Simulation summary

compound; space group; measured; method; remark; result
SnGe₂O₆; Pbcn, No. 60; -; r2SCAN; -; "r2SCAN-BTE κl ∥ a at 300 K 17.08 W/m·K; κ_lat,b (300 K, BTE, r2SCAN) 14.17 W/m·K; lattice contribution to the c-axis thermal conductivity at 300 K from Boltzmann transport theory at the r2SCAN level 17.28 W/m·K; Λ50 at 300 K (phonon BTE, r2SCAN) 109.3 nm; mean κ_lat at 300 K with no phonon–isotope scattering (r2SCAN phonon BTE) 16.66 W/m·K; 4-phonon to total scattering rate ratio for heat-carrying modes (phonon BTE, r2SCAN, 300 K) 1.9 %"
Cs₂Tl₂PdSn₂Te₉; P4/mbm, No. 127; -; r2SCAN+rVV10; -; "r2SCAN-BTE κl ∥ a at 300 K 0.27 W/m·K; κ_lat,b (300 K, BTE, r2SCAN) 0.27 W/m·K; lattice contribution to the c-axis thermal conductivity at 300 K from Boltzmann transport theory at the r2SCAN level 0.36 W/m·K; Λ50 at 300 K (phonon BTE, r2SCAN) 8.1 nm; mean κ_lat at 300 K with no phonon–isotope scattering (r2SCAN phonon BTE) 0.30 W/m·K; 4-phonon to total scattering rate ratio for heat-carrying modes (phonon BTE, r2SCAN, 300 K) 24.3 %"
chalcopyrite BeSiAs₂; I-42d, No. 122; -; r2SCAN; -; "r2SCAN-BTE κl ∥ a at 300 K 123.53 W/m·K; κ_lat,b (300 K, BTE, r2SCAN) 123.53 W/m·K; lattice contribution to the c-axis thermal conductivity at 300 K from Boltzmann transport theory at the r2SCAN level 124.89 W/m·K; Λ50 at 300 K (phonon BTE, r2SCAN) 383.8 nm; mean κ_lat at 300 K with no phonon–isotope scattering (r2SCAN phonon BTE) 125.18 W/m·K; 4-phonon to total scattering rate ratio for heat-carrying modes (phonon BTE, r2SCAN, 300 K) 13.8 %"
CuCd₂GaS₄; Cm, No. 8; -; r2SCAN; -; "r2SCAN-BTE κl ∥ a at 300 K 2.32 W/m·K; κ_lat,b (300 K, BTE, r2SCAN) 3.05 W/m·K; lattice contribution to the c-axis thermal conductivity at 300 K from Boltzmann transport theory at the r2SCAN level 1.89 W/m·K; Λ50 at 300 K (phonon BTE, r2SCAN) 47.9 nm; mean κ_lat at 300 K with no phonon–isotope scattering (r2SCAN phonon BTE) 2.49 W/m·K; 4-phonon to total scattering rate ratio for heat-carrying modes (phonon BTE, r2SCAN, 300 K) 22.4 %"
Bi2TeS2; R3m; -; r2SCAN+rVV10; -; "r2SCAN-BTE κl ∥ a at 300 K 2.11 W/m·K; κ_lat,b (300 K, BTE, r2SCAN) 2.11 W/m·K; lattice contribution to the c-axis thermal conductivity at 300 K from Boltzmann transport theory at the r2SCAN level 0.82 W/m·K; Λ50 at 300 K (phonon BTE, r2SCAN) 41.1 nm; mean κ_lat at 300 K with no phonon–isotope scattering (r2SCAN phonon BTE) 1.68 W/m·K; 4-phonon to total scattering rate ratio for heat-carrying modes (phonon BTE, r2SCAN, 300 K) 8.0 %"
TiSn₇O₁₆; Immm, No. 71; -; r2SCAN; -; "r2SCAN-BTE κl ∥ a at 300 K 23.98 W/m·K; κ_lat,b (300 K, BTE, r2SCAN) 21.74 W/m·K; lattice contribution to the c-axis thermal conductivity at 300 K from Boltzmann transport theory at the r2SCAN level 24.69 W/m·K; Λ50 at 300 K (phonon BTE, r2SCAN) 75.0 nm; mean κ_lat at 300 K with no phonon–isotope scattering (r2SCAN phonon BTE) 24.18 W/m·K; 4-phonon to total scattering rate ratio for heat-carrying modes (phonon BTE, r2SCAN, 300 K) 3.9 %"
PtSiS; Pbca, No. 61; -; r2SCAN+rVV10; -; "r2SCAN-BTE κl ∥ a at 300 K 35.63 W/m·K; κ_lat,b (300 K, BTE, r2SCAN) 39.71 W/m·K; lattice contribution to the c-axis thermal conductivity at 300 K from Boltzmann transport theory at the r2SCAN level 20.63 W/m·K; Λ50 at 300 K (phonon BTE, r2SCAN) 209.8 nm; mean κ_lat at 300 K with no phonon–isotope scattering (r2SCAN phonon BTE) 32.73 W/m·K; 4-phonon to total scattering rate ratio for heat-carrying modes (phonon BTE, r2SCAN, 300 K) 3.2 %"
CaIn2Se4; Cccm; -; r2SCAN+rVV10; -; "r2SCAN-BTE κl ∥ a at 300 K 1.95 W/m·K; κ_lat,b (300 K, BTE, r2SCAN) 0.92 W/m·K; lattice contribution to the c-axis thermal conductivity at 300 K from Boltzmann transport theory at the r2SCAN level 0.89 W/m·K; Λ50 at 300 K (phonon BTE, r2SCAN) 15.3 nm; mean κ_lat at 300 K with no phonon–isotope scattering (r2SCAN phonon BTE) 1.26 W/m·K; 4-phonon to total scattering rate ratio for heat-carrying modes (phonon BTE, r2SCAN, 300 K) 9.2 %"
α-germanium telluride; -; thermal conductivity 7 W/(m K) (300 K), thermal conductivity 4.4 W/(m K); r2SCAN+rVV10; -; "r2SCAN-BTE κl ∥ a at 300 K 4.61 W/m·K; κ_lat,b (300 K, BTE, r2SCAN) 4.61 W/m·K; lattice contribution to the c-axis thermal conductivity at 300 K from Boltzmann transport theory at the r2SCAN level 2.77 W/m·K; Λ50 at 300 K (phonon BTE, r2SCAN) 14.0 nm; mean κ_lat at 300 K with no phonon–isotope scattering (r2SCAN phonon BTE) 4.10 W/m·K; 4-phonon to total scattering rate ratio for heat-carrying modes (phonon BTE, r2SCAN, 300 K) 14.8 %"
Fe₇Ga₅Al₁₉; Pm, No. 6; -; r2SCAN; -; "r2SCAN-BTE κl ∥ a at 300 K 1.27 W/m·K; κ_lat,b (300 K, BTE, r2SCAN) 1.28 W/m·K; lattice contribution to the c-axis thermal conductivity at 300 K from Boltzmann transport theory at the r2SCAN level 1.28 W/m·K; Λ50 at 300 K (phonon BTE, r2SCAN) 1.5 nm; mean κ_lat at 300 K with no phonon–isotope scattering (r2SCAN phonon BTE) 1.28 W/m·K; 4-phonon to total scattering rate ratio for heat-carrying modes (phonon BTE, r2SCAN, 300 K) 16.4 %"
chalcopyrite ZnSnAs2; I-42d; thermal conductivity 15 W/(m K) (chalcopyrite, 300 K), thermal conductivity 7.4 W/(m K) (298 K); r2SCAN+rVV10; -; "r2SCAN-BTE κl ∥ a at 300 K 17.69 W/m·K; κ_lat,b (300 K, BTE, r2SCAN) 17.69 W/m·K; lattice contribution to the c-axis thermal conductivity at 300 K from Boltzmann transport theory at the r2SCAN level 18.68 W/m·K; Λ50 at 300 K (phonon BTE, r2SCAN) 249.9 nm; mean κ_lat at 300 K with no phonon–isotope scattering (r2SCAN phonon BTE) 18.51 W/m·K; 4-phonon to total scattering rate ratio for heat-carrying modes (phonon BTE, r2SCAN, 300 K) 11.9 %"
LiY₃MgAs₄; R3m, No. 160; -; r2SCAN+rVV10; "without scattering by electrons; metallic, and in good metals electrons carry most of the heat; the lattice part leaves out scattering by electrons, so may be too high"; "r2SCAN-BTE κl ∥ a at 300 K 12.85 W/m·K; κ_lat,b (300 K, BTE, r2SCAN) 12.85 W/m·K; lattice contribution to the c-axis thermal conductivity at 300 K from Boltzmann transport theory at the r2SCAN level 7.58 W/m·K; mean κ_lat at 300 K with no phonon–isotope scattering (r2SCAN phonon BTE) 11.20 W/m·K; r2SCAN-BTE phonon thermal conductivity at 300 K, maximised over all directions 12.85 W/m·K"